Computed values

We ran r2SCAN+rVV10 on a single Mg adatom at a close-packed step of Au(100) and found that its energy change on moving from the terrace to the foot of the step is -0.268 eV.
We ran r2SCAN+rVV10 on a single Ag adatom at a B step (with a triangular microfacet) of Rh(111) (remark: the slab's magnetism may be an artefact) and found that its energy change on moving from the terrace to the foot of the step is -0.579 eV.
When a single Ta adatom at a square-microfacet (A-type) step on the Re(0001) surface is calculated with r2SCAN+rVV10, the energy change on moving from the terrace to the foot of the step is -1.298 eV.
When a single Hf adatom at a close-packed step of Ir(100) is calculated with RPBE, the energy change on moving from the terrace to the foot of the step is -0.358 eV.
We ran RPBE on an adsorbed Rh monomer at a type-B step (triangular microfacet) on Ag(111) (remark: the adatom is metastable, as it's lower once it enters or rearranges the surface) and found that its energy change on moving from the terrace to the foot of the step is -0.745 eV.
When a single Hf adatom at an A step (with a square microfacet) of Ru(0001) is calculated with GGA-PBEsol, the energy change on moving from the terrace to the foot of the step is -1.249 eV.
When a single Zr adatom at a square-microfacet (A-type) step on the Cu(111) surface is calculated with GGA-PBEsol (remark: the adatom is metastable, as it's lower once it enters or rearranges the surface), the energy change on moving from the terrace to the foot of the step is -1.139 eV.
When a single Pt adatom at a square-microfacet (A-type) step on the Al(111) surface is calculated with r2SCAN+rVV10 (remark: the adatom is metastable, as it's lower once it enters or rearranges the surface), the energy change on moving from the terrace to the foot of the step is -1.241 eV.
We ran GGA-PBEsol on a single Ni adatom at a square-microfacet (A-type) step on the Mg(0001) surface (remark: the adatom is metastable, as it's lower once it enters or rearranges the surface) and found that its energy change on moving from the terrace to the foot of the step is -1.019 eV.
When a single Al adatom at a square-microfacet (A-type) step on the Ni(111) surface is calculated with r2SCAN+rVV10, the energy change on moving from the terrace to the foot of the step is -1.025 eV.
We ran r2SCAN+rVV10 on an adsorbed In monomer at a type-B step (triangular microfacet) on Hf(0001) (remark: the slab's magnetism may be an artefact) and found that its energy change on moving from the terrace to the foot of the step is -0.657 eV.
When a single Au adatom at a close-packed step of Nb(110) is calculated with RPBE (remark: the slab's magnetism may be an artefact), the energy change on moving from the terrace to the foot of the step is -0.245 eV.
We ran RPBE on a single Cr adatom at an A step (with a square microfacet) of Co(0001) (remark: functionals disagree on its spin) and found that its energy change on moving from the terrace to the foot of the step is -0.692 eV.